ordered CdS₀.₄Se₀.₂Te₀.₄ (R3m, rhombohedral) / SevenNet-l3i5 (machine-learned potential) / lowest zone-centre optic mode frequency (negative when imaginary): 22.01 cm-1
ordered Sn₀.₅Si₀.₅O₂(010) (Pc, monoclinic), 16.0 Å thick layer / HSE06@PBE / IP: 9.65 eV
AsGaIn₂Sb₂ (P3m1, trigonal), Se substitutional on Sb (Se_Sb) (next to 1 Ga and 3 In), 1 out of 12 / DFT (PBEsol) / lattice parameter a: 4.421 Å / c-axis lattice parameter: 21.53 Å / average nearest-neighbor distance at the 4-coordinate dopant site: 2.697 Å / volumetric strain based on volume per atom: -0.328 %
AlBN₂(010) (Cm, monoclinic), 4.0 Å thick layer / DFT (PBEsol) / nearest-neighbor distance averaged over all atoms: 1.524 Å / distance between the top and bottom atomic planes of the slab: 2.994 Å / minimum distance between any two atoms: 1.317 Å